r2SCAN predicts that MgCdHg$_{4}$Zn$_{2}$Te$_{8}$ in Cm, monoclinic has a volume of 34 Å³/atom.
HSE06+D3(BJ) predicts that Pt3SeS3Te2 in P3m1 (P3m1 order with 0% unlike pairs) has a density of states within about 0.4 eV of the Fermi level of 0.162 states/eV per atom.
r2SCAN predicts that HfTa3CN2 in Imm2 has a computed band gap of 0.0 eV.
GW (G₀W₀@r2SCAN) gives SbAlI$_{6}$ in C2/m, monoclinic a computed band gap of 3.7 eV.
r2SCAN gives CoNi$_{3}$Au$_{2}$Sn$_{8}$ in Pm, monoclinic a density of 9.567 g/cm³, a mean distance to the nearest neighbour of 2.622 Å, a lattice constant a of 7.308 Å, a lattice constant b of 4.215 Å, a lattice constant c of 9.219 Å and a β of the conventional cell of 105.2 °.
HSE12 gives CuCd$_{2}$InS$_{4}$ in Cm, monoclinic a reflectance at 589 nm of 19.01 %, a refractive index at 589 nm of 2.494, an extinction coefficient at 589 nm of 0.330, a refractive index at 193 nm of 2.827 and an extinction coefficient at 193 nm of 1.187.
PBEsol predicts that Ga$_{4}$NP$_{2}$As in Cm, monoclinic (+3% [001] uniaxial strain) has a volume of 18 Å³/atom.
HSE06 gives In6GaAs7 in R3 (on the lattice of In6GaP7) a computed band gap of 1.2 eV.
BEEF-vdW gives Ba2VO3H in Immm a largest spin moment on one atom of 1.663 μB.
PET-OMAD-S+D3(BJ) (machine-learned potential) predicts that KBiSSe in Cm has a shear modulus (Hill average) of 24.14 GPa, a Young's modulus (Hill average) of 60.67 GPa, a highest zone-centre vibration of the computed cell of 231.0 cm⁻¹, an energy relative to the R3m order with 33% unlike pairs of 4.317 meV/atom, a Poisson's ratio (Hill average) of 0.256 and a longitudinal speed of sound in a polycrystal of 3.642 km/s.
HSE06 gives Sc$_{3}$As$_{2}$Se in C2/m, monoclinic (C2/m atomic arrangement) a density of states within about 0.4 eV of the Fermi level of 0.265 states/eV per atom.
rVV10 gives CsCl-type InLa in Pm-3m a bulk modulus of 51 GPa.